Y2OSe2 (Pnma); r²SCAN shifted to the HSE06 gap; refractive index at 589 nm for light polarized along a 2.46; index of refraction for b-polarized light (589 nm) 2.67; c-axis refractive index at 589 nm 2.68
Zr5CdPb3 (P6_3/mcm); r2SCAN; CIE L* 74; a* coordinate in CIELAB color space 1; CIE b* 3; C*ab 4
Sr2LaIn (P4mm); r2SCAN; nearest-neighbour bond length d(La–In) 3.40 Å; nearest-neighbour bond length d(Sr–In) 3.53 Å; nearest-neighbour bond length d(Sr–La) 3.86 Å
PtIn2I8 (C2/m); r²SCAN+rVV10; average Pt Bader charge 0.00 e; average In Bader charge 1.12 e; average I Bader charge -0.28 e
Sr3Sn2O7 (I4/mmm); r2SCAN; slope of Eg versus pressure 76.6 meV/GPa; theoretical hydrostatic deformation potential of the gap (dE_g/dlnV) -10.7 eV; theoretical V(∂Eg^dir/∂V) -11.0 eV; inverse volume compressibility 140 GPa
ErAu3Al7 (R-3c); r2SCAN; electronic density of states at the Fermi level N(EF) 0.18 per eV per atom
Sc4HfNi5 (P4/mmm); r2SCAN (remark: metallic, and in good metals electrons carry most of the heat); ratio of bulk modulus to shear modulus 2.39; longitudinal sound velocity vL 5.26 km s⁻¹; transverse speed of sound 2.72 km s⁻¹; average sound velocity 3.05 km s⁻¹; TD 363 K; glass limit of κ_lat 0.95 W m⁻¹ K⁻¹
Nb4AuB2S (P-6m2); r2SCAN; volume 14.9 A^3/atom
V6O5F19 (P1); r²SCAN+U+rVV10; ΔEf -2.73 eV/atom
GdYO3 (Pnma); r2SCAN; mean Gd spin moment together with the spin it induces in its surroundings 7 μ_B
Sr2Cu2Si (C2/c); r2SCAN; ΔEf -0.22 eV/atom
Na2Cu(CO3)2·3H2O (P21/c); r²SCAN+U+rVV10; 2p-projected electron count per O site in the occupied bands 4.9; mean energy of the filled oxygen 2p states measured from the valence band edge -3.80 eV